Calculations on Ca12AuZn6 in Im-3 with r²SCAN yield a saturation magnetisation μ_0M_s of 0.013 T.
With r²SCAN+rVV10, we obtain for RbHfH2Cl8 in P-1 a saturation magnetisation μ_0M_s of 0.035 T.
Calculations on Fe2TiGe in P4/mmm with r²SCAN yield a saturation magnetisation μ_0M_s of 0.93 T and a spin polarization at EF of -7 %.
With r²SCAN+U, we obtain for CsNaWF6 in P-31c a saturation magnetisation μ_0M_s of 0.13 T.
Calculations on Ni7Pt5 in C222 with r²SCAN yield a saturation magnetisation μ_0M_s of 0.53 T and a spin polarization at EF of -53 %.
With r²SCAN+U, we obtain for Mn3O2F4 in P2_1/c a saturation magnetisation μ_0M_s of 1.46 T and a spin polarization at EF of 100 %.
Calculations on NaAmW2O8 in I-4 with r²SCAN yield a saturation magnetisation μ_0M_s of 0.44 T.
Calculations on Y2Cu2Al in Immm with r²SCAN yield a saturation magnetisation μ_0M_s of 0.050 T and a spin polarization at EF of 6 %.